First-principles data

## reaction Ir(CH2CHCHCH2)(Cp)* + O* → Ir(Cp)* + CH2CHCHCH2O* on Ir(211)
RPBE//rev-vdW-DF2 results
remark: this method puts whole depositions too far uphill
reaction energy (each species adsorbed separately): -1.46 eV

## the reaction Ni(cyclo[C(CHCH3)CHCHCHCH])* → Ni* + cyclo[C(CHCH3)CHCHCHCH]* on Ni(111)
optB88-vdW//rev-vdW-DF2 results
remark: this method puts whole depositions too far uphill
reaction energy (each species adsorbed separately): -0.01 eV

## splitting of surface-bound CH$_{3}$F into surface-bound CH$_{3}$ and one fluorine adatom on the (001) face of beta-Mo$_{2}$N terminated by molybdenum and nitrogen
rev-vdW-DF2 results
remark: not checked against measurements
reaction energy (each species adsorbed separately): -1.88 eV

## surface reaction RhF$_{6}$(ads) + AlH$_{3}$(ads) → RhF$_{5}$(ads) + AlH$_{3}$F(ads) on Al/Rh-terminated RhAl(110)
optB88-vdW//rev-vdW-DF2 results
remark: this method puts whole depositions too far uphill
reaction energy (each species adsorbed separately): -4.48 eV

## bare W(110), reaction MoO2Cl2 → MoO2Cl* + Cl* at a full inhibitor layer of aniline (bound by aniline → C6H6N* + ½ H2; 2.0 per nm²), less one molecule per cell,, 1.48 nm² cell
optB88-vdW//r2SCAN+rVV10 results
remark: not checked against measurements
reaction energy (from the separated reactants to the adsorbed products): -4.91 eV

## a-Ta$_{2}$O$_{5}$ (4.7 OH/nm²), reaction MoCl5 → MoCl4* + Cl* at a full inhibitor layer of acetylacetone (enol) (bound by Hacac + OH* → C5H7O2* + H2O; 3.1 per nm²), supercell area of 1.27 nm²
optB88-vdW//r2SCAN+rVV10 results
remark: not checked against measurements; a product has no bond to the surface, and might desorb; a surface atom is drawn up, over an unknown barrier; one patch of a glass that a learned potential made; other bonds change too; the slab has a lower form
reaction energy (from the separated reactants to the adsorbed products): -2.44 eV

## CNH$_{2}$(ads) → NH$_{2}$(ads) + C(ads) on Si-terminated CoSi$_{2}$(111)
RPBE//rev-vdW-DF2 results
remark: not checked against measurements; the surface itself rearranges
reaction energy (each species adsorbed separately): 0.59 eV

## the reaction Al(CH3)2Cl2* → Al(CH3)Cl2* + CH3* on Al-terminated θ-CuAl2(001)
RPBE//rev-vdW-DF2 results
remark: this method puts whole depositions too far uphill
reaction energy (each species adsorbed separately): -0.39 eV